gaseous SiF(OEt), name: ethoxofluorosilicon by ωB97M-V//ωB97X-D3(BJ) → multiplicity of the most stable spin state 1
clean (111) surface of rhodium, Br atom (bonded to 3 Rh of the surface; one of 2 alike) of reacted Br2 (split into 2 × Br (on Rh)), adsorbed at a surface density of 1.01 × 10¹⁴ per cm² by r2SCAN+rVV10 (remark: other products may be lower) → shortest Br(adsorbate)–Rh(surface) bond length 2.53 angstrom, d_max(Br–Rh_surf) 2.56 angstrom, height relative to the topmost heavy atom of the surface before adsorption 2.0 angstrom
interlayer of chlorine (11.4 atoms/nm²) sandwiched between Si-terminated (111) surfaces of fluorite-structure CoSi₂, written from bottom to top, close-packed rows parallel, upper lead a twin of the lower by PBEsol + Landauer transport (remark: the same calculation in r2SCAN missed its lab check on sharp joins of pure metals; an idealized interface; tunneling, so only an order of magnitude) → Sharvin-corrected specific resistance 196 fΩ m², mean electron reflectance 99.4 %, Landauer conductance divided by cross-sectional area 0.005060 ×10¹⁵ S/m²
Gd-substituted polar orthorhombic HfO₂ with Gd on 6.25% of cation sites and 1.56% of the O sites vacant to compensate it, (111) film, equibiaxial strain -2%, one SQS realization, cell contents Hf₃₀Gd₂O₆₃ by r2SCAN+rVV10 (remark: not checked against measurements) → ⟨ε^S⟩, static relative permittivity 20.3, out-of-plane static relative permittivity of the film, strain-clamped 21.4, average high-frequency dielectric constant ε_∞ 4.70, static dielectric constant along the long a axis at fixed strain 18.0, ε_22^S (static) 21.3, static dielectric constant along the polar c axis at fixed strain 21.6
reaction Ir(EtCp)(CO)2* + O* → Ir(cyclo[C(CHCH3)CHCHCHCH])(CO)2* + OH* on Ir(111) by harmonic transition-state theory on rev-vdW-DF2 (remark: this method missed its lab check on barriers) → log₁₀(k_1/s⁻¹), forward step, per site with θ = 1 for each adsorbed reactant, T = 200 °C 2.4, log₁₀(k_1/s⁻¹), forward step, per site with θ = 1 for each adsorbed reactant, T = 300 °C 4.3, log₁₀(k_1/s⁻¹), forward step, per site with θ = 1 for each adsorbed reactant, T = 400 °C 5.7, log10 k_b (s⁻¹ per site, unit coverages) at 300 °C 1.2
H_i at the Σ3 (112)[11̄0] STGB in CsCl-type IrAl, A = 0.88 nm² per solute by r²SCAN (remark: not checked against measurements) → segregation energy at the most stable site, relative to an interstitial site in bulk IrAl (negative = favourable) -1.05 eV
N(Si)2 dangling-bond defect near the Si(001)/Si₃N₄ interface, 0.1 Å into the Si from interface 2, total charge 0, reaction: N-H → bare N + H in a nearby bond by r2SCAN + transition-state theory with a kT/h prefactor (remark: one path at one site in one model; not checked against measurements) → log10 of the zero-point-energy-corrected forward reaction frequency in Hz (s⁻¹) at 125 °C -17.4, log10 of the zero-point-energy-corrected forward reaction frequency in Hz (s⁻¹) at 400 °C -4.8, log10(k_reverse [s⁻¹]) at 125 °C, incl. ZPE 1.9, log10(k_reverse [s⁻¹]) at 400 °C, incl. ZPE 6.6
Ta single atom on a free-standing 1H-MoS₂ monolayer with a single O-for-S substitution in the top S layer by rev-vdW-DF2 on r2SCAN+rVV10 geometries (remark: not checked against measurements; a trap on the path costs more to leave; from below, a trap on the path costs more to leave) → activation energy for passing through the sheet from above, starting from the landing site 2.24 eV, E_b(bottom→top) through the sheet, referenced to the landing site 1.22 eV
rutile SnO2 (P42/mnm), F on O's site next to a vacancy of Sn, in its lowest form at each charge by HSE06 (remark: not checked against measurements) → (3-/2-) level relative to the valence band maximum 2.14 eV, pressure coefficient of ε(-2/-3) − E_V 7 meV/GPa, ∂(E_CBM − ε(-2/-3))/∂P 48 meV/GPa
B1-phase Al₀.₆₇Sc₀.₃₃N with Y occupying 8.33% of cation sites, zero stress, one Al₂₈Sc₁₆Y₄N₄₈ special quasirandom structure (SQS) by HSE06 on r2SCAN+rVV10 geometries (remark: this method missed its lab check) → calculated band gap (counting any defect levels) 2.1 eV
gaseous CH2CFCH2 by ωB97M-V//ωB97X-D3(BJ) (remark: not checked against measurements) → adiabatic ionization potential 8.47 eV
hydroxylated (0001) surface of α-Al₂O₃ with a bridging OH coverage of 15.3 per nm², ordered monolayer of the aminosilane C15H35NSi (O-H* + R-SiMe2(NMe2) → O-SiMe2R* + HNMe2, R = undecyl), coverage 2.56 molecules nm⁻², 2 per surface cell by BEEF-vdW on rev-vdW-DF2 geometries (remark: not checked against measurements) → average reaction energy per adsorbate (uncoated surface and gas as reference, negative = favourable) -0.71 eV
bare RuAl(110) surface, surface Al atom (bonded to 6 Ru and 3 Al, and to Cl of the adsorbate; level with the adsorbate-free surface's top heavy atom) beside reacted AlCl3 (split into AlCl2 (on Ru) and Cl (on Al and Ru)), adsorbed at a surface density of 1.00 × 10¹⁴ per cm² by r2SCAN on r2SCAN+rVV10 geometries (remark: other products may be lower) → ground-state Bader charge of Al 1.93 e, Bader charge on core-ionised Al, counting the hole's positive charge 0.54 e
amorphous SiO2 with 4.1 OH per nm², reaction OH* + BuNH2 → C4H10N* + H2O (BuNH2 = butylamine), 1.45 nm² cell, gas at 10 Pa by transition-state theory on HSE06-D3(BJ)//r2SCAN+rVV10 (remark: r2SCAN+rVV10 missed its lab check on sticking probabilities; a lower path may exist; one patch of a glass that a learned potential made; the slab has a lower form) → common logarithm of the net per-site reaction rate in s⁻¹ at 150 °C, competition from other reactions ignored -8.3, common logarithm of the net per-site reaction rate in s⁻¹ at 250 °C, competition from other reactions ignored -5.7, common logarithm of the net per-site reaction rate in s⁻¹ at 350 °C, competition from other reactions ignored -5.0, common logarithm of the net per-site reaction rate in s⁻¹ at 450 °C, competition from other reactions ignored -4.5
first activated complex formed as H₃PO₄ splits the zirconium–oxygen bond of Zr(OH)₃-OZr(OH)₃ (a cluster mimicking ZrO₂) in aqueous solution, 3 further explicit waters, etchant at 1 mol/L, a path on which the metal first binds the new group; at this point: Zr-O forms by B3LYP-D4/C-PCM → length of the Zr–O bond to the leaving group 1.988 angstrom, modulus of the imaginary frequency ω_i 93 cm-1, d(Zr–O) of the forming bond 3.093 angstrom, angle between the forming bond and the leaving-group bond 74 deg
quartz-type germanium(IV) oxide, Hᵢ-V_O associate, charge 0, spin 1/2, about C1 symmetry, nucleus: O with 2 Ge at 1.74 to 1.79 Å, 4.25 Å from the atom with the most spin by HSE06 (remark: this charge is never the stable one) → p-projected spin magnetization within the atom's PAW sphere 0.052 electrons
pristine (101) facet of anatase TiO₂, N atom (in C2H6N; bonded to 2 C, and to Ti of the surface) of the adsorbed product of the step Hf(NMe2)4 → Hf(NMe2)3* + NMe2*, adsorbed at a surface density of 0.86 × 10¹⁴ per cm² by r2SCAN ΔSCF on r2SCAN+rVV10 geometries (remark: its lab check passed, but had no case like this; the product may have lower forms) → N 1s XPS peak position on a binding-energy scale zeroed at the adsorbate-free surface's vacuum level and calibrated with one measured line 402.87 eV
intermediate in the gas-phase formation of Ti(CH₃)₂Cl₂ and Al(CH₃)₂Cl from Ti(CH₃)Cl₃ and Al(CH₃)₃ via ligand exchange, S = 0, new bonds formed and old bonds not yet broken by ωB97X-D3(BJ) → Al–Cl distance (bond formed in the reaction) 2.22 angstrom, Mayer bond order (MBO) of the Al–Cl bond created during the reaction 0.73
wz-GaN with a cation-site In concentration of 8.33%, (0001) film, equibiaxial strain 0%, one SQS realization, cell contents Ga₄₄In₄N₄₈ by r2SCAN+rVV10 (remark: not checked against measurements) → κ_⊥ (static, perpendicular to c, fixed strain) 9.82, static dielectric constant along c at fixed strain 10.87
gas-phase oxidative addition Rh(MeCp) + HI → RhH(MeCp)I by ωB97M-V//ωB97X-D3(BJ) (remark: this method missed its lab check on activation energies) → enthalpy of activation at 298 K (triplet pathway, from separated reactants) -62.6 kJ/mol
Si-doped Pca21 HfO₂, 6.25% of cation sites, with (010)-layered dopants occupying adjacent cation planes in sequence, no applied stress, Hf₃₀Si₂O₆₄ supercell, polarization reversed uniformly by way of the tetragonal phase by r2SCAN+rVV10 → mean displacement of the anion sublattice relative to the cation sublattice 0.450 angstrom, Z* of an anion averaged over its travel -1.92 e
4H-carborundum, Fᵢ-F_C associate, 4H polytype, charge 0, on the C site with 4 Si at 1.89 Å, atom: F with 2 Si at 1.76 to 1.82 Å and 1 F at 2.04 Å, part of the defect by r2SCAN ΔSCF (remark: such values missed their lab check, which had only other elements; less sure, as charge may have moved towards the hole) → F 1s core-level binding energy shift relative to substitutional F on the C site in charge state +1 -1.09 eV, core-hole screening contribution to the F 1s binding-energy shift with respect to substitutional F_C with charge +1 -0.04 eV
amorphous InGaZnO4 of low density (5.53 g/cm³), O atom (bonded to 1 In, 2 Ga and 1 Zn; 3.22 Å from the defect) at interstitial H (charge +1; as a hydroxyl; nearest metals In at 2.6 Å, In at 2.6 Å, Zn at 2.8 Å, Ga at 3.0 Å and Ga at 3.0 Å) by LAK on r2SCAN geometries (remark: such values missed their lab check; a learned potential made the glass) → C_Q(¹⁷O) 3.69 MHz
aq. reaction producing H₂O + Si(GeH₃)(SiH₃)₂(OSiH₂OH) from H₂O₂ + Si(GeH₃)(SiH₃)₂(SiH₂OH), pure water as a continuum only, non-dissociated solutes at 1 mol/L by DLPNO-CCSD(T)/CBS//B3LYP-D4 plus ωB97M-V/SMD solvation (remark: checked against only a few measurements) → free energy of reaction ΔG_r (T = 25 °C) -506.7 kJ/mol